Computed values

At the ωB97X-D3(BJ) level, the transition state of the gas-phase protolysis TaH3Cp2 + CH3OH → TaH2(CH3O)Cp2 + H2 (singlet path) shows a Ta-H distance (breaking bond) of 2.12 Å, a Ta-H Mayer bond order (breaking bond) of 0.40, a H-O distance (breaking bond) of 1.34 Å, a H-O Mayer bond order (breaking bond) of 0.26, a Ta-O distance (forming bond) of 2.30 Å and a Ta-O Mayer bond order (forming bond) of 0.48.

At the ωB97X-D3(BJ) level, the ligand redistribution TaF5(g) + GeH4(g) → TaHF4(g) + GeH3F(g) shows a Ta-H distance (new bond in the first product) of 1.75 Å, a Ta-H Mayer bond order (new bond in the first product) of 0.98, a Hirshfeld charge on the Ta in the first product of 0.94 e, a Ge-F distance (new bond in the second product) of 1.75 Å, a Ge-F Mayer bond order (new bond in the second product) of 0.92 and a Hirshfeld charge on the Ge in the second product of 0.41 e.